Simulation summary

ZnCr2Te4 (Fd-3m) by r²SCAN => DOS within ~0.4 eV of EF 0.140 states/eV per atom, near-EF spin polarization 76.31 %, maximum local spin moment 3.259 μB
HP3-SiS₂, indium-for-silicon substitution, substituted fraction x = 1/16 by r²SCAN => total spin magnetic moment of the cell 1 μB, maximum local spin moment 0.080 μB
Fe₁₁Si₅ (Pm3̄m), copper-for-silicon substitution (site 2 of 3), substituted fraction x = 1/10 by r²SCAN => DOS within ~0.4 eV of EF 0.713 states/eV per atom, maximum local spin moment 2.732 μB
Hf₂TiNbN₄ (I4̄m2) by GGA-PBEsol (remark: without LO-TO splitting) => highest-frequency Γ mode without LO–TO splitting 577 cm⁻¹
CoPd₂(001) surface (Immm), slab thickness = 4.0 Å by BEEF-vdW => surface formation energy 1.60 J/m^2
RaZnPF(101) surface (P4/nmm), slab thickness = 7.6 Å by r2SCAN+D4 => CBM depth below vacuum 2.66 eV
ordered AlAs₀.₅Sb₀.₅(010) surface (Pmc2₁), slab thickness = 7.2 Å by HSE => VBM depth below vacuum 5.16 eV
SrHfIr₂Al (I4̄m2) by r2SCAN+SOC => DOS within ~0.4 eV of EF 0.497 states/eV per atom
BaMg7Al5 (Cm), neutral Al vacancy (next to 3 Al and 7 Mg), 26-atom cell, from the pure elements by HSE (remark: doubtful: it includes the strain energy of another functional's geometry) => formation enthalpy 0.73 eV
CsAuTe₂Se(100) surface (C2/c), slab thickness = 9.7 Å by GGA-PBEsol => surface formation energy 0.24 J/m^2
RbMgBi (P4/nmm) by r2SCAN0 => calculated largest energy gap near the Fermi level 1.733 eV, calculated gap between the highest occupied and lowest unoccupied levels 1.733 eV
ordered In₀.₅Ga₀.₅P(110) surface (Pmc2₁), slab thickness = 10.3 Å by HSE => average nearest-neighbor distance ⟨dNN⟩ 2.377 Å, film thickness t from the outermost nuclear positions 8.526 Å, separation of the closest pair of atoms 2.259 Å
ordered Mg₀.₇₅Hg₀.₂₅S (Pmn2₁), phosphorus-for-sulfur substitution (site 1 of 3), substituted fraction x = 1/16 by r²SCAN => total spin magnetic moment of the cell 1 μB, maximum local spin moment 0.434 μB
Cu₂O (P4₃2₁2) by BEEF-vdW => DOS within ~0.4 eV of EF 0.056 states/eV per atom
Pb₃SnS₃Se (R3m) by HSE => atomic volume 26.7 Å3/atom
Sc₃UCo₆Ge₂ (P3m1) by AM05 => atomic volume 13.6 Å3/atom
CaTiF₆(100) surface (C2/m), slab thickness = 8.2 Å by HSE => average nearest-neighbor distance ⟨dNN⟩ 1.898 Å, film thickness t from the outermost nuclear positions 8.048 Å, separation of the closest pair of atoms 1.756 Å
BaPd5Au7 (C2), neutral Au vacancy (next to 7 Au, 1 Ba and 6 Pd), 26-atom cell, from the pure elements by r2SCAN+SOC (remark: doubtful: it includes the strain energy of another functional's geometry) => formation enthalpy 1.00 eV
Nb₆Mo₅Cu(001) surface (Immm), slab thickness = 20.2 Å by HSE => calculated band-gap energy 0.00 eV
PuCu₂Si₂(100) surface (I4/mmm), slab thickness = 7.9 Å by r²SCAN (remark: not the ground state; doubtful: the cell isn't fully relaxed) => DOS within ~0.2 eV of EF 0.793 states/eV per atom, near-EF spin polarization 65.19 %, maximum local spin moment 5.170 μB
Y₈Ge₅Te (I4̄) by r2SCAN+rVV10+SOC => DOS within ~0.4 eV of EF 0.665 states/eV per atom
double perovskite LiLa₂ReO₆ by HSEsol => calculated largest energy gap near the Fermi level 1.715 eV, calculated gap between the highest occupied and lowest unoccupied levels 1.317 eV, maximum local spin moment 1.058 μB
RuIr₃(0001) surface (P6₃/mmc), slab thickness = 10.9 Å by r²SCAN => DOS within ~0.2 eV of EF 1.144 states/eV per atom
Al₃GaNPAs₂ (Cm) by GGA-PBEsol => atomic volume 18.5 Å3/atom